monoclinic As2Se3 in P21/c, Co on As's site, on the 4e site with 3 Se neighbours at a mean 2.42 Å by HSE06 hybrid DFT -> d_min(Co–Se), q = +2 2.38 angstrom, distance of the Co atom from the lattice site, charge +2 1.01 angstrom, d_min(Co–Se), q = 0 2.37 angstrom, distance of the Co atom from the lattice site, charge 0 0.52 angstrom, d_min(Co–Se), q = -1 2.40 angstrom, distance of the Co atom from the lattice site, charge -1 0.51 angstrom